Calculated properties

- ScRu3C in Pm-3m: DFT (PBEsol) (remark: doubtful) mean density of states in a window of roughly ±0.4 eV centred on EF 0.705 states/eV per atom
- CdSeSiTe2, sheet, 180°-twisted bilayer, Te-on-Si stacking: rev-vdW-DF2 (remark: doubtful) mean density of states in a window of roughly ±0.2 eV centred on EF 0.385 states/eV per atom
- ordered In0.5Ga0.5S, sheet, bilayer, 180° twist, S on top of S: PBE+D3(BJ) (remark: doubtful) ionization energy 6.42 eV
- Al3Sn in I4/mmm: DFT (PBEsol) atomic volume 19.0 Å^3/atom
- FeNiSeTe in P3m1, superlattice with a 1 + 1 repeat: r2SCAN meta-GGA (remark: doubtful) mean density of states in a window of roughly ±0.4 eV centred on EF 0.615 states/eV per atom, spin polarisation of the electronic states near the Fermi level -30.20 %, maximum site-projected spin moment 2.994 μB
- CaCl4Pb in R-3m, superlattice with a 1 + 1 repeat: SevenNet-l3i5 (machine-learned potential) K0 39 GPa
- CoCrMnRh in P4/mmm, superlattice with a 2 + 2 repeat: DFT-LDA mean density of states in a window of roughly ±0.4 eV centred on EF 1.129 states/eV per atom, spin polarisation of the electronic states near the Fermi level 44.96 %, maximum site-projected spin moment 3.025 μB
- C15 CaIr2: r2SCAN meta-GGA mean density of states in a window of roughly ±0.4 eV centred on EF 0.813 states/eV per atom